First-principles data

BaGa$_2$In$_2$O$_7$ (No. 155); HSE06+BSE; E$_b$ (lowest direct exciton) 0.752 eV
CCl$_3$F (No. 62); HSE06+BSE; E$_b$ (lowest direct exciton) 3.258 eV; optical gap (lowest bright exciton) 4.702 eV; index of refraction n at a wavelength of 589 nm accounting for electron-hole attraction 1.696
AsFO (No. 9); HSE06+BSE; E$_b$ (lowest direct exciton) 1.231 eV; optical gap (lowest bright exciton) 4.418 eV; index of refraction n at a wavelength of 589 nm accounting for electron-hole attraction 1.901
calcium metaborate (No. 66); HSE06+BSE; E$_b$ (lowest direct exciton) 0.912 eV; optical gap (lowest bright exciton) 6.551 eV; absorption edge at α = 10 μm⁻¹ 6.472 eV; optical reflectivity at a wavelength of 589 nm 7.329 %; refractive index at 589 nm 1.742
orthorhombic mercuric oxide; HSE06+BSE; E$_b$ (lowest direct exciton) 0.566 eV
C$_2$H$_4$N$_2$O$_2$ (No. 14), P = 6 GPa; HSE06+BSE; E$_b$ (lowest direct exciton) 1.190 eV; index of refraction n at a wavelength of 589 nm accounting for electron-hole attraction 1.913
Ba3Sr2Nb4O15 (P3m1); HSE06+BSE; E$_b$ (lowest direct exciton) 0.599 eV; index of refraction n at a wavelength of 589 nm accounting for electron-hole attraction 2.272
O$_8$Sr$_2$Zr$_3$ (No. 12), P = 8 GPa; HSE06+BSE; E$_b$ (lowest direct exciton) 0.858 eV; optical gap (lowest bright exciton) 4.987 eV; index of refraction n at a wavelength of 589 nm accounting for electron-hole attraction 2.048